Calculations on Hf₃Se₅ in No. 157 with r2SCAN+rVV10 yield a net magnetic moment μ of 0.14 μ_B/atom.

Calculations on AuPt₈Ac₃ in No. 160 with r²SCAN yield a net magnetic moment μ of 0.00 μ_B/atom.

With r2SCAN+rVV10, we obtain for CeAsS in No. 62 (remark: the magnetic order is undecided) a net magnetic moment μ of 0.32 μ_B/atom.

With HSE06, we obtain for MgFeGaO4 in Imma (remark: the magnetic order is undecided) a net magnetic moment μ of 0.00 μ_B/atom.

Calculations on BeZr in No. 221 with r²SCAN yield a net magnetic moment μ of 0.00 μ_B/atom.

With r²SCAN, we obtain for SrMg2Pd in Cmcm a net magnetic moment μ of 0.00 μ_B/atom.

Calculations on YbAu2In in Fm-3m with r2SCAN+rVV10 yield a net magnetic moment μ of 0.00 μ_B/atom.

Calculations on AlZnSbTe in No. 156 with r2SCAN+rVV10 yield a net magnetic moment μ of 0.00 μ_B/atom.

With r2SCAN+rVV10, we obtain for GaTe in No. 140 a net magnetic moment μ of 0.00 μ_B/atom.

Calculations on Ni₇PbB₁₆O₃₂ in No. 5 with r2SCAN+U yield a net magnetic moment μ of 0.04 μ_B/atom.

With r²SCAN, we obtain for Mg3Ir in P63/mmc a net magnetic moment μ of 0.00 μ_B/atom.

With HSEsol, we obtain for Bi₇YK₁₆Cl₄₀ in No. 8 a net magnetic moment μ of 0.00 μ_B/atom.

Calculations on SnIn₂CdAs₄ in No. 82 with r2SCAN+rVV10 yield a net magnetic moment μ of 0.00 μ_B/atom.

Calculations on K₃OBr in No. 221 with r2SCAN+rVV10 yield a net magnetic moment μ of 0.00 μ_B/atom.

With r²SCAN, we obtain for Li2ZrTeO6 in R3 a net magnetic moment μ of 0.00 μ_B/atom.

Calculations on LaAsS in No. 62 with r²SCAN yield a net magnetic moment μ of 0.00 μ_B/atom.